First-principles data

With HISS, we obtain for an O vacancy with added H and F near the interface of monoclinic HfO2(001) on amorphous SiO2 (0.2 Å into the monoclinic HfO2 from interface 1) (remark: one site in one model; a metastable level in HSE06; the same calculation in HSE06 missed its lab check) a transition level above valence band of monoclinic HfO2 (+1/0) of 2.06 eV.